Calculated properties

r2SCAN on HSE06 geometries run on wurtzite AlN, magnesium–sulfur complex (Mg_Al–S_N), charge +1, spin 1/2, about Cs symmetry, nucleus: Al with 4 N at 1.87 to 1.90 Å, 4.63 Å from the atom with the most spin, mean of 2 alike finished: quadrupole coupling constant CQ(²⁷Al) = -2.36 MHz, local spin population from Voronoi analysis = 0.003 electrons